Computed values

amorphous Dy0.9Si0.1O1.55/GaN interface by r2SCAN with hybrid band edges (remark: a learned potential made the glass; 4f levels left out) => valence-edge offset (hole barrier) 1.086 eV